First-principles data

1. NaLi₂Sb (space group #225), at 2.5 GPa: PET-MAD-S 1.6+D3(BJ) (machine-learned potential) direction-averaged lattice contribution to the thermal conductivity at 300 K 8.754 W/(m K), mean phonon thermal conductivity κ_ph at 300 K, excluding phonon-isotope scattering 9.419 W/(m K)
2. RuCuAl4 (space group I422): GGA-PBEsol N(E) within ~0.2 eV of E_F 0.494 states/eV per atom, isotropically averaged Drude plasma energy 5.775 eV, Drude ħω_p (ab-plane component) 6.380 eV, unscreened plasma frequency along c 4.317 eV, direction-averaged ρλ 9.654 10⁻¹⁶ Ω m², bulk resistivity × MFP, basal plane 8.016 10⁻¹⁶ Ω m²
3. TaNbSi (space group P3m1): r2SCAN meta-GGA mean atomic volume 17.6 Å^3/atom
4. GaN (gallium nitride), -3% strain along [0001], no Poisson relaxation: GGA-PBEsol (remark: doubtful) uniaxial tensile stress (negative in compression) -12.24 GPa
5. CdHgSeTe (space group P3m1): GGA-PBEsol mean atomic volume 31.5 Å^3/atom
6. ZrWN (space group P3m1): PET-OMat-S (machine-learned potential) bulk modulus B 223 GPa
7. KLuS₂ (potassium lutetium sulfide) (space group #166): PET-OMAD-S (machine-learned potential) bulk modulus B 43 GPa
8. AgAu (space group #156): GGA-PBEsol (remark: doubtful) Fermi velocity averaged over the Fermi surface 12.83 10⁵ m/s